Calculated properties

K2NiF4-type Sr2MnO4 (001), 12.5 Å film by r²SCAN (remark: not the ground state) -> total magnetic moment per atom 0.4 μB per atom
CuCrS2 (R3m), (11-20) surface, 6.9 Å film by GGA-PBE -> total magnetic moment per atom 0.8 μB per atom
Mn2ZnAl (110) (P4/mmm), 3.8 Å film by LDA -> total magnetic moment per atom 1.7 μB per atom
Cr4MnVO8 (F-43m) by PW91 (remark: not the ground state) -> total magnetic moment per atom 1.3 μB per atom
MnZnBr4 (P2/m), 2D sheet, 2 layers by rev-vdW-DF2 -> total magnetic moment per atom 0.8 μB per atom
Mn2HgS3 (Imm2), (100) surface, 4.1 Å film by revPBE -> total magnetic moment per atom 1.7 μB per atom
Fe4HfMnO8 (F-43m) by GGA-PBEsol (remark: not the ground state) -> total magnetic moment per atom 1.5 μB per atom
TaCo2Cu (11-20) (P3m1), 5.3 Å film by GGA-PBE -> total magnetic moment per atom 0.6 μB per atom